{"formula": "AlN (aluminum nitride)", "case": "thin (0001)-oriented layer, approximately 15 Å thick", "xc": "r2SCAN+D3(BJ)", "EA [eV]": 1.62}